Calculated properties

We ran r2SCAN on monoclinic Cs2BaCd2S4 [C2/m, no. 12] and found that its E_form is -1.4 eV atom⁻¹.
When Pb3S2Se [Immm] is calculated with r2SCAN, the E_form is -0.7 eV atom⁻¹.
We ran MACE-MPA-0 (machine-learned potential) on orthorhombic CrNi5 [Amm2, no. 38] and found that its E_form is 0.0 eV atom⁻¹.
We ran PBEsol on trigonal V3MnGa2C2 [P3m1, no. 156] and found that its E_form is -0.5 eV atom⁻¹.
We ran HSE06 on Nb8In [I4/mmm] (remark: doubtful: it includes the strain energy of another functional's geometry) and found that its E_form is 0.0 eV atom⁻¹.
When orthorhombic Sr2Pt2SbAs3 [Amm2, no. 38] is calculated with BEEF-vdW (remark: doubtful: it includes the strain energy of another functional's geometry), the E_form is -0.7 eV atom⁻¹.
When tetragonal Cu8Si3Ge [I4mm, no. 107] is calculated with PET-OMAD-S (machine-learned potential), the E_form is 0.0 eV atom⁻¹.
When HfSc2Pt2Ag3 [Amm2] is calculated with AM05 (remark: doubtful: it includes the strain energy of another functional's geometry), the E_form is -0.6 eV atom⁻¹.
When monoclinic Al2S3 [C2/m, no. 12] is calculated with TM (remark: doubtful: it includes the strain energy of another functional's geometry), the E_form is -1.1 eV atom⁻¹. When Al2S3 (P61) is measured, the formation enthalpy is -172.9 kcal/mol, or -1.5 eV/atom (298 K, combustion microbomb calorimetry).
We ran r2SCAN on orthorhombic MoP [Pnma, no. 62] and found that its E_form is -0.6 eV atom⁻¹.
We ran MACE-MPA-0+D3(BJ) (machine-learned potential) on Ga2In6Sb5PAs2 [Cm] and found that its E_form is -0.1 eV atom⁻¹.
We ran HSE06 on Ru2Ni3Al5 [Cmmm] and found that its E_form is -0.8 eV atom⁻¹.